{"compound": "Au3La2Ca", "space_group": "Cmmm", "method": "r2SCAN meta-GGA", "shear modulus [GPa]": 21.7, "Young's modulus [GPa]": 58.2, "Poisson ratio": 0.34, "density [g/cm³]": 9.71, "hydrostatic bulk modulus [GPa]": 61.7, "universal anisotropy index": 0.09}
{"compound": "MgZn2CrN4", "space_group": "Pmn21", "method": "r2SCAN meta-GGA", "shear modulus [GPa]": 65.3, "Young's modulus [GPa]": 172, "Poisson ratio": 0.32, "density [g/cm³]": 4.74, "hydrostatic bulk modulus [GPa]": 157, "universal anisotropy index": 0.07}
{"compound": "Ga4Zn3NiLa2", "space_group": "P-4m2", "method": "r2SCAN meta-GGA", "shear modulus [GPa]": 43.3, "Young's modulus [GPa]": 111, "Poisson ratio": 0.28, "density [g/cm³]": 7.10, "hydrostatic bulk modulus [GPa]": 85.6, "universal anisotropy index": 0.17}
{"compound": "Ta2AlO6", "space_group": "P42/mnm", "method": "r2SCAN meta-GGA", "shear modulus [GPa]": 131, "Young's modulus [GPa]": 336, "Poisson ratio": 0.28, "density [g/cm³]": 8.36, "hydrostatic bulk modulus [GPa]": 258, "universal anisotropy index": 0.87}